Simulation summary

PdIF (I4mm) by HSE -> calculated energy band gap 1.1 eV
LaMg2H7 (P41212) by r²SCAN -> calculated energy band gap 1.8 eV
LiNiN (P21/c) by r2SCAN+rVV10 (remark: the magnetic order is undecided) -> maximum local magnetic moment 0.22 μ_B, saturation magnetic polarisation J_s 0.00 T, energy by which FM order is favored over the best competing order -3 meV per magnetic atom
V11Co2Rh3 (P-4m2) by r²SCAN -> magnetization M 0.2 μB/atom
La4Cu3ReO12 (Pmmn) by r²SCAN -> density ρ 6.19 g/cm³, E_compound − E_competing phases 36 meV atom⁻¹, atomisation energy per atom 5.94 eV per atom
Ba2PbTeO6 (R-3) by GGA-PBEsol -> magnetization M 0.0 μB/atom
LiAlSiO4 (P6222) by r²SCAN -> density ρ 2.34 g/cm³, E_compound − E_competing phases 37 meV atom⁻¹, atomisation energy per atom 6.03 eV per atom [measured: LiAlSiO4 (α-eucryptite): density 2.67 g/cm³]
zirconium chloronitride (ZrNCl) (R-3m) by rev-vdW-DF2 -> formation energy -2.0 eV per atom